transition-state theory on r2SCAN+rVV10 gives tetrakis(dimethylamido)hafnium adsorbed on a full inhibitor layer of (dimethylamino)trimethylsilane (bound by SiMe3(NMe2) + H* → SiC3H9* + C2H7N; 2.3 per nm²), less one molecule per cell, on hydroxylated rutile SnO2(110), with 4.7 terminal OH and 4.7 bridging OH per nm² (1.29 nm² cell, gas at 10 Pa) (remark: not checked against measurements; sensitive to the slab's thickness; with estimated vibrations) a log10 of the equilibrium fractional coverage by the intact molecule, ignoring reactions (250 °C) of -5.5.
transition-state theory on HSE06-D3(BJ)//r2SCAN+rVV10 gives the reaction C4H9O3P* + H* + H2O → BuPO3H2 + OH* at a full inhibitor layer of butylphosphonic acid (bound by BuPO3H2 → PC4H10O3* + H*; 2.8 per nm²) on wz-CoO(0001) with 5.7 bridging OH nm⁻², as a model of the native oxide on cobalt (in-plane cell area 1.40 nm², pressure of the gas 10 Pa) (remark: r2SCAN+rVV10 missed its lab check on layers' densities and losses; a higher saddle may lie on the way; an unconfirmed saddle; with estimated vibrations) a log10 of the reaction probability per collision (250 °C) of -15.5.
transition-state theory on ωB97M-V//r2SCAN+rVV10 predicts that the reaction Mo(CO)6 → MoC6O6(NH2)* (in which the surface's Si-N bond parts, with what it took from the surface in brackets) at a full inhibitor layer of octylphosphonic acid (bound by OctPO3H2 + NH2* → PC8H18O3* + NH3; 4.3 per nm²) on amorphous Si$_{3}$N$_{4}$ surface with 4.3 NH$_{2}$ nm⁻² and 4.3 NH nm⁻² (in-plane cell area 1.16 nm², pressure of the gas 10 Pa) (remark: not checked against measurements; from a constrained structure, not a true saddle; its edge-sharing tetrahedra may be unusually reactive; one patch of a glass that a learned potential made; other bonds change too; the final products' energy is unknown; the slab has a lower form; with estimated vibrations) has a log10 of the net rate per site in s⁻¹, ignoring competing reactions (150 °C) of -94.0, a log10 of the net rate per site in s⁻¹, ignoring competing reactions (250 °C) of -76.1 and a log10 of the net rate per site in s⁻¹, ignoring competing reactions (350 °C) of -63.9.
transition-state theory on r2SCAN+rVV10 gives Mo(CO)6 adsorbed on a full inhibitor layer of ethanol (bound by EtOH → C2H5O* + ½ H2; 6.7 per nm²), less one molecule per cell, on bare TiN(100) (1.78 nm² cell) (remark: not checked against measurements; with estimated vibrations) a Arrhenius activation energy of molecular desorption (250 °C) of 0.45 eV, a log10 of the prefactor of molecular desorption in s⁻¹ (250 °C) of 16.4, a log10 of the rate constant of molecular desorption in s⁻¹ (150 °C) of 11.0, a log10 of the rate constant of molecular desorption in s⁻¹ (250 °C) of 12.1 and a log10 of the rate constant of molecular desorption in s⁻¹ (350 °C) of 12.7.
transition-state theory on optB88-vdW//r2SCAN+rVV10 predicts that the reaction HfCl4 → HfCl3* + Cl* at a full inhibitor layer of benzoic acid (bound by PhCOOH → C7H5O2* + ½ H2; 5.4 per nm²), less one molecule per cell, on bare Cu(111) (1.48 nm² cell, gas at 10 Pa) (remark: not checked against measurements; from a constrained structure, not a true saddle; the inhibitors move aside, over an unknown barrier; the product can fall back, so it assumes a further step that takes 1 s; the top may be a constrained point on the way into the layer; with estimated vibrations) has a log10 of the net rate per site in s⁻¹, ignoring competing reactions (150 °C) of -13.2, a log10 of the net rate per site in s⁻¹, ignoring competing reactions (250 °C) of -13.0 and a log10 of the net rate per site in s⁻¹, ignoring competing reactions (350 °C) of -12.9.
optB88-vdW//r2SCAN+rVV10 gives the reaction [C4H10O3Si]* + Ru(tmm)(CO)3 → [C4H10O3Si]Ru(tmm)(CO)2* + CO (Ru(tmm)(CO)3 = tricarbonyl(trimethylenemethane)ruthenium) at a full inhibitor layer of butyltrihydroxysilane (bound by Si(nBu)(OH)3 → SiC4H11O3* + ½ H2; 5.1 per nm²), less one molecule per cell, on bare Ru(0001) surface (1.57 nm² of surface per supercell) (remark: not checked against measurements; the reference layer relaxed to a lower form) a transition-state energy (relative to the separated reactants) of 1.75 eV, an activation barrier (from the adsorbed state) of 2.45 eV, a reaction energy (from the separated reactants to the adsorbed products) of 1.69 eV and a reaction energy (from the separated reactants to the separated products) of 1.87 eV.
ωB97M-V//r2SCAN+rVV10 gives the reaction O-H* + Hf(MeCp)2Me(OMe) → O-Hf(MeCp)2(OMe)* + CH4 (Hf(MeCp)2Me(OMe) = methoxo(methyl)bis(methylcyclopentadienyl)hafnium) at a full inhibitor layer of ethanol (bound by EtOH + OH* → C2H5O* + H2O; 5.9 per nm²) on non-crystalline HfO$_{2}$ with 6.7 surface OH groups per square nanometer (1.19 nm² of surface per supercell) (remark: not checked against measurements; a higher saddle may lie on the way; a surface atom is drawn up, over an unknown barrier; an unconfirmed saddle; one patch of a glass that a learned potential made) a transition-state energy (relative to the separated reactants) of 2.57 eV, an activation barrier (from the adsorbed state) of 3.59 eV and a shift of the transition-state energy by the inhibitor (inhibited less uninhibited surface, each at its best site) of 3.06 eV.
r2SCAN+rVV10 gives GeCl4 adsorbed on Si$_{0.5}$Ge$_{0.5}$(100)-(2×1) slab with one H adsorbed on each atom of the surface dimers (1.22 nm² of surface per supercell) (remark: one random arrangement of the alloy) a shortest distance from the molecule's Ge to the surface's H of 3.06 Å.
transition-state theory on rev-vdW-DF2//r2SCAN+rVV10 predicts that the reaction Ge-H* + Si2H6 → Ge-SiH3* + SiH4 on Ge(100)-(2×1):H with one H per dimer atom (in-plane cell area 1.28 nm², pressure of the gas 10 Pa) (remark: this method missed its lab check on sticking probabilities; other bonds change too; with estimated vibrations) has a log10 of the net rate per site in s⁻¹, ignoring competing reactions (150 °C) of -15.8, a log10 of the net rate per site in s⁻¹, ignoring competing reactions (250 °C) of -12.4, a log10 of the net rate per site in s⁻¹, ignoring competing reactions (350 °C) of -10.1 and a log10 of the net rate per site in s⁻¹, ignoring competing reactions (450 °C) of -8.4.
transition-state theory on r2SCAN+rVV10 predicts that bis(ethylcyclopentadienyl)ruthenium adsorbed on a full inhibitor layer of 3-hexyne (bound by hexyne + H* → C6H11*; 2.8 per nm²), less one molecule per cell, on model native oxide of Cu: Cu$_{2}$O(100), bridging OH coverage 5.6 per nm² (in-plane cell area 1.43 nm², pressure of the gas 10 Pa) (remark: not checked against measurements; with estimated vibrations) has a log10 of the equilibrium fractional coverage by the intact molecule, ignoring reactions (250 °C) of -4.7.
transition-state theory on rev-vdW-DF2//r2SCAN+rVV10 gives bis(cyclopentadienyl)dimethylhafnium adsorbed on a full inhibitor layer of aniline (bound by aniline → C6H6N* + ½ H2; 2.7 per nm²), less one molecule per cell, on bare W(110) (1.48 nm² cell) (remark: not checked against measurements; with estimated vibrations) a Arrhenius activation energy of molecular desorption (250 °C) of 0.82 eV, a log10 of the rate constant of molecular desorption in s⁻¹ (150 °C) of 8.0, a log10 of the rate constant of molecular desorption in s⁻¹ (250 °C) of 9.9 and a log10 of the rate constant of molecular desorption in s⁻¹ (350 °C) of 11.2.
transition-state theory on HSE06-D3(BJ)//r2SCAN+rVV10 predicts that bis(ethylcyclopentadienyl)ruthenium adsorbed on a full inhibitor layer of aniline (bound by aniline + OH* → C6H6N* + H2O; 2.7 per nm²) on amorphous MoO3 with 4.1 OH per nm² (a model of molybdenum's native oxide) (1.46 nm² cell) (remark: not checked against measurements; one patch of a glass that a learned potential made; with estimated vibrations) has a Arrhenius activation energy of molecular desorption (250 °C) of 0.93 eV, a log10 of the rate constant of molecular desorption in s⁻¹ (150 °C) of 7.2, a log10 of the rate constant of molecular desorption in s⁻¹ (250 °C) of 9.3 and a log10 of the rate constant of molecular desorption in s⁻¹ (350 °C) of 10.7.
r2SCAN+rVV10 gives H2 adsorbed on methylated amorphous SiO2 (a model of SiOCH), with 2.8 Si-CH3 and 1.4 OH per nm², carrying the product of O-H* + CoCp(CO)2 → O-Co(CO)2* + CpH (1.45 nm² cell) (remark: not checked against measurements; a structure isn't fully relaxed; one patch of a glass that a learned potential made; the slab may have a lower form) a molecular adsorption energy (negative if bound) of -0.22 eV.
HSE06-D3(BJ)//r2SCAN+rVV10 predicts that the reaction [C2H5O]* + MoCl5 → Cl* + [C2H5O]MoCl4 at a full inhibitor layer of ethanol (bound by EtOH + OH* → C2H5O* + H2O; 4.5 per nm²), less one molecule per cell, on hydroxylated m-ZrO$_{2}$(-111), bridging OH coverage 4.5 nm⁻² (1.33 nm² of surface per supercell) (remark: not checked against measurements; in the adsorbed product the ligand only bridges to the surface) has a reaction energy (from the separated reactants to the adsorbed products) of -2.45 eV.
r2SCAN+rVV10 predicts that the reaction Hf(MeCp)2Me(OMe) → Hf(MeCp)2(OMe)* + Me* (Hf(MeCp)2Me(OMe) = methoxo(methyl)bis(methylcyclopentadienyl)hafnium) on amorphous Al2O3 with 7.2 F per nm² (2.22 nm² cell) (remark: this method missed its lab check on barriers; a lower path may exist; a structure isn't fully relaxed; one patch of a glass that a learned potential made; the slab has a lower form) has an activation barrier (from the adsorbed state) of 1.73 eV and a transition-state energy (relative to the separated reactants) of -0.49 eV.
rev-vdW-DF2//r2SCAN+rVV10 gives the reaction AlCl3 → AlCl* + Cl* + Cl* at a full inhibitor layer of butanethiol (bound by BuSH → C4H9S* + ½ H2; 5.9 per nm²) on bare Mo(110) (1.54 nm² cell) (remark: not checked against measurements; from a constrained structure, not a true saddle; the inhibitors move aside, over an unknown barrier; the top may be a constrained point on the way into the layer) a transition-state energy (relative to the separated reactants) of 1.89 eV.
optB88-vdW//r2SCAN+rVV10 predicts that the reaction Si-H* + MoOCl4 → Si-Cl* + MoHOCl3 on (2×1)-reconstructed Si(100) with each dimer capped by one NH$_{2}$ and one H (NH$_{2}$ groups all on the same side of the row) (1.18 nm² of surface per supercell) (remark: r2SCAN+rVV10 missed its lab check on barriers) has a transition-state energy (relative to the separated reactants) of -0.65 eV.
r2SCAN+rVV10 predicts that the reaction Ru(tmm)(CO)3 → RuC7H6O3* (in which the surface's O-H bond parts; Ru(tmm)(CO)3 = tricarbonyl(trimethylenemethane)ruthenium) at a full inhibitor layer of aniline (bound by aniline + OH* → C6H6N* + H2O; 3.3 per nm²) on hydroxylated h-La$_{2}$O$_{3}$(0001) with 10.0 OH nm⁻² (1.20 nm² of surface per supercell) (remark: not checked against measurements; includes a rearrangement of the surface; other bonds change too; the inhibitors move aside, over an unknown barrier; the slab has a lower form; the surface has many forms, and lower ones may exist) has a reaction energy (from the separated reactants to the adsorbed products) of -0.56 eV.
ωB97M-V//r2SCAN+rVV10 predicts that the reaction Mo(C6H6)(C6H6·H)* + H2 → MoH(C6H6)(C6H6·H)* + H* (with that H on an atom that held the fragment) on amorphous Ta2O5 with 4.7 OH per nm², carrying the product of O-H* + Mo(C6H6)2 → O-Mo(C6H6)(C6H6·H)* (1.27 nm² cell) (remark: not checked against measurements; a lower path may exist; one patch of a glass that a learned potential made; the slab has a lower form) has an activation barrier (from the adsorbed state) of 1.24 eV and a transition-state energy (relative to the separated reactants) of 1.15 eV.
transition-state theory on rev-vdW-DF2//r2SCAN+rVV10 gives the reaction Mo(CO)6 → Mo(CO)5* + CO on OH-terminated wurtzite ZnO(0001) with a bridging hydroxyl density of 5.6 nm⁻² (in-plane cell area 1.08 nm², pressure of the gas 10 Pa) (remark: this method missed its lab check on sticking probabilities; the polar slab has an unscreened field) a Arrhenius activation energy of the reaction from the adsorbed state (250 °C) of 0.88 eV, a log10 of the rate constant of the reaction from the adsorbed state in s⁻¹ (250 °C) of 4.6, a log10 of the reverse rate constant in s⁻¹ (250 °C) of 5.4 and a log10 of the reaction probability per collision (250 °C) of -10.3.
transition-state theory on r2SCAN+rVV10 gives the reaction MoOCl3* + H2 → MoHOCl2* + HCl on AlN(0001) with θ(NH$_{2}$) = 0.75 and θ(NH$_{3}$) = 0.25 on top-layer Al, holding the chemisorbed fragment from N-H* + MoOCl$_{4}$ → N-MoOCl$_{3}$* + HCl (in-plane cell area 1.00 nm², pressure of the gas 10 Pa) (remark: not checked against measurements; the polar slab has an unscreened field; the precursor's own reaction is doubtful) a log10 of the prefactor of the reaction from the adsorbed state in s⁻¹ (250 °C) of 10.7, a log10 of the reverse rate constant in s⁻¹ (250 °C) of 8.4 and a Arrhenius activation energy of desorption of the gaseous product (250 °C) of 0.40 eV.